Calculations on Mn3Ni2 in P4/mmm with LDA yield a density of electronic states g(E) within roughly 0.2 eV on either side of the Fermi level of 0.777 states/eV per atom, a spin polarisation near the Fermi level of -46.04 % and a largest local spin magnetic moment μ_spin of 3.719 μB.
With r2SCAN, we obtain for a (001)-oriented surface of orthorhombic LaAuZn₂ in Cmcm (10.1 Å thick film) a density of electronic states g(E) within roughly 0.2 eV on either side of the Fermi level of 0.711 states/eV per atom.
With LDA, we obtain for a (10-11) film of Ta2W3Mo2 (about 11 Å thick (on the ordered crystal's own axes), with Nb for the outermost Ta) a density of electronic states g(E) within roughly 0.2 eV on either side of the Fermi level of 0.728 states/eV per atom.
Calculations on a (100)-oriented surface of orthorhombic Fe₅Ir in Cmmm (8.1 Å thick film) with r2SCAN yield a density of electronic states g(E) within roughly 0.2 eV on either side of the Fermi level of 0.664 states/eV per atom, a spin polarisation near the Fermi level of -54.04 % and a largest local spin magnetic moment μ_spin of 2.977 μB.
Calculations on a thin (11-20)-oriented layer of NiAuIn₂ (about 8 Å thick, with aluminum in place of the outermost indium) with MGGAC yield a density of electronic states g(E) within roughly 0.2 eV on either side of the Fermi level of 0.452 states/eV per atom.
Calculations on the (010) surface of Sc3Ta2NbC6 in C2/m (4.8 Å film) with r²SCAN+SOC yield a density of electronic states g(E) within roughly 0.2 eV on either side of the Fermi level of 0.433 states/eV per atom.
With r2SCAN, we obtain for a (110)-oriented surface of tetragonal TiPt₂Cu in P4/mmm (9.1 Å thick film) a density of electronic states g(E) within roughly 0.2 eV on either side of the Fermi level of 0.369 states/eV per atom.
With r²SCAN+rVV10, we obtain for a (11-20)-oriented surface of trigonal Mo₂Ru₃Ni in P3m1 (4.1 Å thick film) a density of electronic states g(E) within roughly 0.2 eV on either side of the Fermi level of 1.105 states/eV per atom.
With r2SCAN, we obtain for a (10-10)-oriented surface of hexagonal La₃PdSn₃Ge₂ in P-62m (19.8 Å thick film) (remark: doubtful: the cells may differ in a second way, such as a distortion that only some of them made, so their differences needn't come from the stated change) a density of electronic states g(E) within roughly 0.2 eV on either side of the Fermi level of 0.404 states/eV per atom.
Calculations on a (100)-oriented surface of tetragonal ordered Ta₃W₀.₅Mo₀.₅ in I4/mmm (4.6 Å thick film) with r²SCAN+SOC (remark: doubtful) yield a density of electronic states g(E) within roughly 0.2 eV on either side of the Fermi level of 1.445 states/eV per atom.
With r2SCAN, we obtain for a (11-20)-oriented surface of hexagonal ScZrCu₄Ga₂ in P-6m2 (8.3 Å thick film) a density of electronic states g(E) within roughly 0.2 eV on either side of the Fermi level of 0.729 states/eV per atom.
Calculations on a (001)-oriented surface of orthorhombic HfZrCuSi₄ in Cmcm (7.3 Å thick film) with HISS yield a density of electronic states g(E) within roughly 0.2 eV on either side of the Fermi level of 0.274 states/eV per atom.
Calculations on a (10-10)-oriented surface of hexagonal MgCu₂In in P6₃/mmc (11.3 Å thick film) with LDA (remark: doubtful) yield a density of electronic states g(E) within roughly 0.2 eV on either side of the Fermi level of 0.379 states/eV per atom.
Calculations on the (001) surface of Cu2InSn in Pmmn (7.1 Å film) with PBEsol (remark: doubtful) yield a density of electronic states g(E) within roughly 0.2 eV on either side of the Fermi level of 0.380 states/eV per atom.
With LDA, we obtain for the (110) surface of In2GaTe3 in I4/mmm (6.1 Å film) (remark: doubtful) a density of electronic states g(E) within roughly 0.2 eV on either side of the Fermi level of 0.377 states/eV per atom.
With r2SCAN, we obtain for a (010)-oriented surface of orthorhombic ScCoP in Pnma (5.6 Å thick film) a density of electronic states g(E) within roughly 0.2 eV on either side of the Fermi level of 0.533 states/eV per atom.
With HSE06, we obtain for a (101)-oriented surface of tetragonal Ca₅RhPd₄ in P4/mmm (10.3 Å thick film) a density of electronic states g(E) within roughly 0.2 eV on either side of the Fermi level of 0.335 states/eV per atom.
With r2SCAN, we obtain for CoPdNi3 in Cm a density of electronic states g(E) within roughly 0.2 eV on either side of the Fermi level of 1.050 states/eV per atom, a spin polarisation near the Fermi level of -74.70 % and a largest local spin magnetic moment μ_spin of 2.057 μB.
Calculations on a (110)-oriented surface of tetragonal Ru₂AlSi in P4/mmm (4.1 Å thick film) with rVV10 yield a density of electronic states g(E) within roughly 0.2 eV on either side of the Fermi level of 1.151 states/eV per atom.
Calculations on the (001) surface of CaLaSe2 in I41/amd (8.9 Å film) with PBEsol (remark: doubtful: the k-mesh, or the interpolation on it, may be too coarse) yield a density of electronic states g(E) within roughly 0.2 eV on either side of the Fermi level of 0.316 states/eV per atom.
Calculations on a (100)-oriented surface of tetragonal MoB (4.7 Å thick film) with r2SCAN yield a density of electronic states g(E) within roughly 0.2 eV on either side of the Fermi level of 0.668 states/eV per atom.
Calculations on a (010)-oriented surface of orthorhombic La₃Al₃Si in Imm2 (6.6 Å thick film) with r2SCAN yield a density of electronic states g(E) within roughly 0.2 eV on either side of the Fermi level of 0.848 states/eV per atom.
Calculations on a (100)-oriented surface of orthorhombic MnZn₂N₃ in Cmc2₁ (4.7 Å thick film) with PBEsol (remark: not the ground state) yield a density of electronic states g(E) within roughly 0.2 eV on either side of the Fermi level of 0.322 states/eV per atom, a spin polarisation near the Fermi level of -23.50 % and a largest local spin magnetic moment μ_spin of 1.282 μB.
Calculations on a (11-20)-oriented surface of trigonal Sc₃GeS₂ in P-3m1 (7.4 Å thick film) with HSE12+SOC yield a density of electronic states g(E) within roughly 0.2 eV on either side of the Fermi level of 0.324 states/eV per atom.
Calculations on a (100)-oriented surface of orthorhombic Ge₂Te₂S in Cmc2₁ (5.8 Å thick film) with PBEsol yield a density of electronic states g(E) within roughly 0.2 eV on either side of the Fermi level of 0.496 states/eV per atom.
With PBEsol, we obtain for monoclinic Ba₂In₃Bi₂ in C2/m a density of electronic states g(E) within roughly 0.2 eV on either side of the Fermi level of 0.461 states/eV per atom, a Hill-averaged shear modulus G_H of 11.66 GPa, a VRH Young's modulus of 31.48 GPa, a Voigt-Reuss-Hill Poisson ratio ν_VRH of 0.349, a v_L (polycrystal) of 2.592 km s⁻¹ and a polycrystalline transverse sound velocity of 1.247 km s⁻¹.
With vdW-DF-cx, we obtain for the (010) surface of TiPt2 in Immm (11.3 Å film) a density of electronic states g(E) within roughly 0.2 eV on either side of the Fermi level of 0.886 states/eV per atom.
With r2SCAN, we obtain for rhombohedral Pt₃Ni in R-3m a density of electronic states g(E) within roughly 0.2 eV on either side of the Fermi level of 0.773 states/eV per atom, a mean Fermi velocity ⟨v_F⟩ of 5.163 10⁵ m/s, a spin polarisation near the Fermi level of 10.10 % and a largest local spin magnetic moment μ_spin of 1.116 μB.
Calculations on a (10-11)-oriented surface of hexagonal TaCo₆Si₆ in P6/mmm (10.9 Å thick film) with r2SCAN yield a density of electronic states g(E) within roughly 0.2 eV on either side of the Fermi level of 0.545 states/eV per atom.
With LDA (VWN), we obtain for a thin (001)-oriented layer of Cu₂Al (roughly 11 angstroms thick) a density of electronic states g(E) within roughly 0.2 eV on either side of the Fermi level of 0.275 states/eV per atom.
With r2SCAN, we obtain for a thin (10-10)-oriented layer of MgPdGa (~8 Å thick, indexed on the ordered crystal's axes, outermost Ga replaced by Y) a density of electronic states g(E) within roughly 0.2 eV on either side of the Fermi level of 0.488 states/eV per atom.
With r2SCAN, we obtain for a (100)-oriented surface of monoclinic PtNi₂ in C2/m (11.6 Å thick film) a density of electronic states g(E) within roughly 0.2 eV on either side of the Fermi level of 0.811 states/eV per atom, a spin polarisation near the Fermi level of -70.84 % and a largest local spin magnetic moment μ_spin of 1.085 μB.